First-principles data

1. aqueous species Ru(C2H4N4)(OH)(H2O)4²⁺, octahedral, doublet, ligand bound by 1 ring N, protonated at ring N; ligand, in any protonation state: 3-amino-1,2,4-triazole: B3LYP-D4/C-PCM with no outer waters length of the bond between Ru and the ring N of the ligand 2.006 Å, Ru–O distance to the hydroxido ligand 1.921 Å, shortest Ru–OH2 bond length 2.099 Å, longest Ru–O(H2O) bond 2.136 Å